Calculated properties

## YRh3 [P63/mmc, No. 194], r2SCAN structure
HSE06 + Boltzmann transport with a constant relaxation time results
remark: the same calculation in r2SCAN missed its lab check on Hall coefficients for a constant mean free path
low-field Hall coefficient R_0 for H ∥ a at T = 295 K: -1.77 ×10⁻¹⁰ m³/C
ordinary Hall coefficient R_0 in the low-field limit (T = 295 K, H ∥ c, negative for electrons): 1.84 ×10⁻¹⁰ m³/C
ordinary Hall effect (OHE) coefficient averaged over orientations at 295 K (weak field, negative for electrons): -0.569 ×10⁻¹⁰ m³/C

## SrIrIn2 [Cmcm, No. 63], r2SCAN structure, axes a < c < b
HSE06 + Boltzmann transport with a constant mean free path results
remark: the same calculation in r2SCAN missed its lab check; the mean Hall coefficient's sign depends on the scattering that is assumed; so anisotropic that a polycrystal's value can lie far from the mean
low-field Hall coefficient R_0 for H ∥ a at T = 295 K: -7.85 ×10⁻¹⁰ m³/C
weak-field ordinary Hall coefficient at 295 K with the magnetic field along the b axis: 1.18 ×10⁻¹⁰ m³/C
ordinary Hall coefficient R_0 in the low-field limit (T = 295 K, H ∥ c, negative for electrons): 1.75 ×10⁻¹⁰ m³/C
ordinary Hall effect (OHE) coefficient averaged over orientations at 295 K (weak field, negative for electrons): -1.64 ×10⁻¹⁰ m³/C

## WAl4 [Cm, No. 8], r2SCAN structure, axes c < a < b
r2SCAN + Boltzmann transport with a constant relaxation time results
remark: this method missed its lab check on Hall coefficients for a constant mean free path; the mean Hall coefficient's sign depends on the scattering that is assumed; so anisotropic that a polycrystal's value can lie far from the mean
ordinary Hall effect (OHE) coefficient averaged over orientations at 295 K (weak field, negative for electrons): -4.63 ×10⁻¹⁰ m³/C

## Zr2Ni7 [C2/m, No. 12], r2SCAN structure, axes a < c < b
PBEsol + Boltzmann transport with a constant relaxation time results
remark: the same calculation in r2SCAN missed its lab check on Hall coefficients for a constant mean free path
ordinary Hall effect (OHE) coefficient averaged over orientations at 295 K (weak field, negative for electrons): 2.36 ×10⁻¹⁰ m³/C

## ThCr2Si2-type BaRu2As2, r2SCAN structure
r2SCAN with spin–orbit coupling + Boltzmann transport with a constant relaxation time results
remark: the same calculation in r2SCAN missed its lab check on Hall coefficients for a constant mean free path
low-field Hall coefficient R_0 for H ∥ a at T = 295 K: 5.63 ×10⁻¹⁰ m³/C
ordinary Hall coefficient R_0 in the low-field limit (T = 295 K, H ∥ c, negative for electrons): -8.86 ×10⁻¹⁰ m³/C
ordinary Hall effect (OHE) coefficient averaged over orientations at 295 K (weak field, negative for electrons): 0.797 ×10⁻¹⁰ m³/C

## Y3Cu4Sn4 [Immm, No. 71], r2SCAN structure, axes a < b < c
HSE06 + Boltzmann transport with a constant mean free path results
remark: the same calculation in r2SCAN missed its lab check; so anisotropic that a polycrystal's value can lie far from the mean
low-field Hall coefficient R_0 for H ∥ a at T = 295 K: 5.68 ×10⁻¹⁰ m³/C
weak-field ordinary Hall coefficient at 295 K with the magnetic field along the b axis: 11.9 ×10⁻¹⁰ m³/C
ordinary Hall coefficient R_0 in the low-field limit (T = 295 K, H ∥ c, negative for electrons): 15.0 ×10⁻¹⁰ m³/C
ordinary Hall effect (OHE) coefficient averaged over orientations at 295 K (weak field, negative for electrons): 10.8 ×10⁻¹⁰ m³/C

## La3AlC [Pm-3m], r2SCAN structure
PBEsol + Boltzmann transport with a constant mean free path results
remark: the same calculation in r2SCAN missed its lab check
ordinary R_H (295 K, B → 0): 1.15 ×10⁻¹⁰ m³/C

## SrHg2In2 [I4/mmm, No. 139], r2SCAN structure
PBEsol + Boltzmann transport with a constant mean free path results
remark: the same calculation in r2SCAN missed its lab check; a component's sign depends on the scattering that is assumed
low-field Hall coefficient R_0 for H ∥ a at T = 295 K: 2.22 ×10⁻¹⁰ m³/C
ordinary Hall coefficient R_0 in the low-field limit (T = 295 K, H ∥ c, negative for electrons): 0.926 ×10⁻¹⁰ m³/C
ordinary Hall effect (OHE) coefficient averaged over orientations at 295 K (weak field, negative for electrons): 1.79 ×10⁻¹⁰ m³/C

## NbNiP [Pnma, No. 62], r2SCAN structure, axes b < a < c
PBEsol + Boltzmann transport with a constant relaxation time results
remark: the same calculation in r2SCAN missed its lab check on Hall coefficients for a constant mean free path; the mean Hall coefficient's sign depends on the scattering that is assumed
low-field Hall coefficient R_0 for H ∥ a at T = 295 K: 4.60 ×10⁻¹⁰ m³/C
weak-field ordinary Hall coefficient at 295 K with the magnetic field along the b axis: 8.59 ×10⁻¹⁰ m³/C
ordinary Hall coefficient R_0 in the low-field limit (T = 295 K, H ∥ c, negative for electrons): -25.4 ×10⁻¹⁰ m³/C
ordinary Hall effect (OHE) coefficient averaged over orientations at 295 K (weak field, negative for electrons): -4.08 ×10⁻¹⁰ m³/C

## SrRh2P2 [I4/mmm], r2SCAN structure
r2SCAN with spin–orbit coupling + Boltzmann transport with a constant relaxation time results
remark: the same calculation in r2SCAN missed its lab check on Hall coefficients for a constant mean free path; the mean Hall coefficient's sign depends on the scattering that is assumed
low-field Hall coefficient R_0 for H ∥ a at T = 295 K: 0.692 ×10⁻¹⁰ m³/C
ordinary Hall coefficient R_0 in the low-field limit (T = 295 K, H ∥ c, negative for electrons): 0.092 ×10⁻¹⁰ m³/C
ordinary Hall effect (OHE) coefficient averaged over orientations at 295 K (weak field, negative for electrons): 0.492 ×10⁻¹⁰ m³/C

## Pb2Bi2Te5 [P-3m1, No. 164], r2SCAN structure
PBEsol + Boltzmann transport with a constant mean free path results
remark: the same calculation in r2SCAN missed its lab check; without dispersion, so weakly bound layers or chains may lie too far apart; its Fermi surface is small, so slight doping could change this greatly; it has a gap, or nearly one, in some functional, so may be no metal; so anisotropic that a polycrystal's value can lie far from the mean
low-field Hall coefficient R_0 for H ∥ a at T = 295 K: -36.2 ×10⁻¹⁰ m³/C
ordinary Hall coefficient R_0 in the low-field limit (T = 295 K, H ∥ c, negative for electrons): 236 ×10⁻¹⁰ m³/C
ordinary Hall effect (OHE) coefficient averaged over orientations at 295 K (weak field, negative for electrons): 54.5 ×10⁻¹⁰ m³/C

## rock-salt SnSb, r2SCAN structure
r2SCAN with spin–orbit coupling + Boltzmann transport with a constant relaxation time results
remark: the same calculation in r2SCAN missed its lab check on Hall coefficients for a constant mean free path; without dispersion, so weakly bound layers or chains may lie too far apart
ordinary R_H (295 K, B → 0): -1.85 ×10⁻¹⁰ m³/C

## YNi2B2C [I4/mmm, No. 139], r2SCAN structure
PBEsol + Boltzmann transport with a constant mean free path results
remark: the same calculation in r2SCAN missed its lab check
low-field Hall coefficient R_0 for H ∥ a at T = 295 K: -2.60 ×10⁻¹⁰ m³/C
ordinary Hall coefficient R_0 in the low-field limit (T = 295 K, H ∥ c, negative for electrons): -2.77 ×10⁻¹⁰ m³/C
ordinary Hall effect (OHE) coefficient averaged over orientations at 295 K (weak field, negative for electrons): -2.65 ×10⁻¹⁰ m³/C

## Y3In5 [Cmcm, No. 63], r2SCAN structure, axes b < a < c
HSE06 + Boltzmann transport with a constant mean free path results
remark: the same calculation in r2SCAN missed its lab check; the mean Hall coefficient's sign depends on the scattering that is assumed
low-field Hall coefficient R_0 for H ∥ a at T = 295 K: 1.77 ×10⁻¹⁰ m³/C
weak-field ordinary Hall coefficient at 295 K with the magnetic field along the b axis: -1.34 ×10⁻¹⁰ m³/C
ordinary Hall coefficient R_0 in the low-field limit (T = 295 K, H ∥ c, negative for electrons): 0.344 ×10⁻¹⁰ m³/C
ordinary Hall effect (OHE) coefficient averaged over orientations at 295 K (weak field, negative for electrons): 0.257 ×10⁻¹⁰ m³/C

## Ir3Si [I4/mcm], r2SCAN structure
PBEsol + Boltzmann transport with a constant relaxation time results
remark: the same calculation in r2SCAN missed its lab check on Hall coefficients for a constant mean free path; the mean Hall coefficient's sign depends on the scattering that is assumed
low-field Hall coefficient R_0 for H ∥ a at T = 295 K: -0.609 ×10⁻¹⁰ m³/C
ordinary Hall coefficient R_0 in the low-field limit (T = 295 K, H ∥ c, negative for electrons): -1.97 ×10⁻¹⁰ m³/C
ordinary Hall effect (OHE) coefficient averaged over orientations at 295 K (weak field, negative for electrons): -1.06 ×10⁻¹⁰ m³/C

## LaAg2 [Imma], r2SCAN structure, axes a < b < c
HSE06 + Boltzmann transport with a constant mean free path results
remark: the same calculation in r2SCAN missed its lab check; a component's sign depends on the scattering that is assumed
low-field Hall coefficient R_0 for H ∥ a at T = 295 K: -3.12 ×10⁻¹⁰ m³/C
weak-field ordinary Hall coefficient at 295 K with the magnetic field along the b axis: 1.11 ×10⁻¹⁰ m³/C
ordinary Hall coefficient R_0 in the low-field limit (T = 295 K, H ∥ c, negative for electrons): 0.379 ×10⁻¹⁰ m³/C
ordinary Hall effect (OHE) coefficient averaged over orientations at 295 K (weak field, negative for electrons): -0.546 ×10⁻¹⁰ m³/C